A Zn atom (bonded to 4 O; 3.59 Å from the defect) at an O vacancy (charge 0; the missing O was bonded to 2 In and 2 Zn; nearest metals In at 1.7 Å, Zn at 1.9 Å, Zn at 2.1 Å, In at 2.9 Å and Zn at 3.2 Å) in amorphous In-Zn oxide (In:Zn = 1:5) was studied in r2SCAN meta-GGA (remark: such values missed their lab check; a learned potential made the glass; it may ionize in a larger cell; the sign means little, as η is near 1), where its C_Q (e²qQ/h) of ⁶⁷Zn equals -8.4 MHz and its quadrupolar asymmetry parameter η$_Q$ equals 0.93.

Within r2SCAN with semicore states, a Zn atom (bonded to 4 O at 1.89 to 2.06 Å) in amorphous In-Ga-Zn oxide (In:Ga:Zn = 1:3:6) (defect-free, quenched sample 6) (remark: such values missed their lab check; a learned potential made the glass) is found to have a C_Q (e²qQ/h) of ⁶⁷Zn of 32.1 MHz.

A Zn atom (bonded to 4 O at 1.92 to 1.98 Å) in indium zinc oxide (amorphous, 1 In per 2 Zn) (non-defective cell, melt-quench realization 3) was studied in LAK on r2SCAN geometries (remark: such values missed their lab check; a learned potential made the glass), where its C_Q (e²qQ/h) of ⁶⁷Zn equals 17.9 MHz.

A Zn atom (neighbours O at 1.93, 1.94 and 1.97 Å; H at 1.67 Å; nearest metal Zn at 2.72 Å; 1.67 Å from the defect) at an O vacancy holding two H (charge 0; as two H on metals; the missing O was bonded to 3 In; nearest metals In at 1.9 Å, In at 2.3 Å, In at 2.4 Å, Zn at 3.2 Å and Zn at 3.3 Å) in indium zinc oxide (amorphous, 1 In per 1 Zn) was studied in LAK on r2SCAN geometries (remark: such values missed their lab check; a learned potential made the glass; includes a lasting rearrangement of the glass), where its C_Q (e²qQ/h) of ⁶⁷Zn equals -10.0 MHz and its quadrupolar asymmetry parameter η$_Q$ equals 0.57.

Within LAK on r2SCAN geometries, a Zn atom (bonded to 4 O at 1.94 to 1.99 Å) in amorphous In-Zn oxide (In:Zn = 1:3) (defect-free, quenched sample 6) (remark: such values missed their lab check; a learned potential made the glass) is found to have a C_Q (e²qQ/h) of ⁶⁷Zn of -12.2 MHz.

Within LAK on r2SCAN geometries, a Zn atom (bonded to 4 O; 3.71 Å from the defect) at interstitial H (charge +1; as a hydroxyl; nearest metals In at 2.6 Å, In at 2.6 Å, Ga at 2.6 Å, Ga at 2.7 Å and In at 3.0 Å) in amorphous In-Ga-Zn-O (In:Ga:Zn = 3:2:1) (remark: such values missed their lab check; a learned potential made the glass) is found to have a C_Q (e²qQ/h) of ⁶⁷Zn of 17.8 MHz.

Within LAK on r2SCAN geometries, a Zn atom (bonded to 4 O; to 5 O without the defect; 3.36 Å from the defect) at an O vacancy holding one H (charge -1; as H on metal; the missing O was bonded to 4 Zn; nearest metals Zn at 1.8 Å, Zn at 1.8 Å, Zn at 2.0 Å, Zn at 2.2 Å and Ga at 3.1 Å) in amorphous Ga-Zn oxide (Ga:Zn = 1:2) (remark: such values missed their lab check; a learned potential made the glass; it may ionize in a larger cell; metals trap two of the electrons, and in HSE06 such forms are almost never as stable as charge +1) is found to have a C_Q (e²qQ/h) of ⁶⁷Zn of 41.0 MHz.

A Zn atom (bonded to 4 O; 2.58 Å from the defect) at interstitial H (charge -1; as a hydroxyl; nearest metals Zn at 2.3 Å, Zn at 2.3 Å, Ga at 2.4 Å, Zn at 2.4 Å and Zn at 2.6 Å) in gallium zinc oxide (amorphous, 1 Ga per 5 Zn) was studied in r2SCAN meta-GGA (remark: such values missed their lab check; a learned potential made the glass; it may ionize in a larger cell; metals trap two of the electrons, and in HSE06 such forms are almost never as stable as charge +1), where its C_Q (e²qQ/h) of ⁶⁷Zn equals 27.0 MHz and its quadrupolar asymmetry parameter η$_Q$ equals 0.32.

Within HSE06 on r2SCAN geometries, a Zn atom (bonded to 4 O; 3.22 Å from the defect) at an O vacancy holding one H (charge -1; as H on metal; the missing O was bonded to 1 In, 1 Ga and 1 Zn; nearest metals Zn at 1.7 Å, Ga at 1.7 Å, In at 2.3 Å, In at 2.8 Å and Zn at 3.2 Å) in amorphous In-Ga-Zn oxide (In:Ga:Zn = 2:1:3) (remark: such values missed their lab check; a learned potential made the glass; it may ionize in a larger cell; metals trap two of the electrons, and in HSE06 such forms are almost never as stable as charge +1) is found to have a C_Q (e²qQ/h) of ⁶⁷Zn of -10.3 MHz.

Within HSE06 on r2SCAN geometries, a Zn atom (bonded to 3 O; to 4 O without the defect; 2.42 Å from the defect) at interstitial H (charge -1; as a hydroxyl; nearest metals Ga at 2.3 Å, Zn at 2.4 Å, Ga at 2.5 Å, Ga at 2.5 Å and Zn at 2.7 Å) in gallium zinc oxide (amorphous, 2 Ga per 1 Zn) (remark: such values missed their lab check; a learned potential made the glass; metals trap two of the electrons; includes a lasting rearrangement of the glass) is found to have a C_Q (e²qQ/h) of ⁶⁷Zn of -21.7 MHz.

A Zn atom (bonded to 4 O at 1.90 to 2.04 Å) (the lower in coupling of 2 such) in gallium zinc oxide (amorphous, 1 Ga per 1 Zn) (non-defective cell, melt-quench realization 8) was studied in LAK on r2SCAN geometries (remark: such values missed their lab check; a learned potential made the glass), where its C_Q (e²qQ/h) of ⁶⁷Zn equals -22.2 MHz.

Within LAK on r2SCAN geometries, a Zn atom (bonded to 4 O at 1.94 to 2.02 Å) (the higher in coupling of 2 such) in amorphous In-Ga-Zn-O (In:Ga:Zn = 1:1:4) (non-defective cell, melt-quench realization 6) (remark: such values missed their lab check; a learned potential made the glass) is found to have a C_Q (e²qQ/h) of ⁶⁷Zn of 24.0 MHz.

Within HSE06 on r2SCAN geometries, a Zn atom (bonded to 4 O; 3.75 Å from the defect) at two interstitial H from a split H2 (charge 0; as one H on metal and a hydroxyl; the metals nearest to either H are Zn at 1.7 Å, In at 2.1 Å, In at 2.6 Å, In at 2.8 Å and In at 2.9 Å) in indium zinc oxide (amorphous, 2 In per 1 Zn) (remark: such values missed their lab check; a learned potential made the glass) is found to have a C_Q (e²qQ/h) of ⁶⁷Zn of 21.3 MHz.